Calculated properties

Calculations on Rb2VBr6 (Immm) with r²SCAN+U+rVV10 yield a second-order elastic constant C$_{11}$ of 35.0 GPa, a second-order elastic constant C$_{12}$ of 6.8 GPa, a second-order elastic constant C$_{13}$ of 13.3 GPa, a second-order elastic constant C$_{22}$ of 33.9 GPa, a second-order elastic constant C$_{23}$ of 13.5 GPa and a second-order elastic constant C$_{33}$ of 26.3 GPa.

Calculations on In8 Pd1 Sc2 (P4/mmm) with DFT (r2SCAN) yield a density of states at the Fermi level of 0.38 per eV per atom.